DFT results

formula  space group  theory  density ρ [g/cm³]  ΔE vs. competing phases [meV atom⁻¹]  E_coh [eV per atom]  total density of states (TDOS) at EF [per eV per atom]
monoclinic Bi1 Nb2 S4  C2  r2SCAN+rVV10  5.72  0  5.17  0.22
K3Na3Bi7Te14  P3m1  r2SCAN+rVV10  6.17  25  2.80  0.29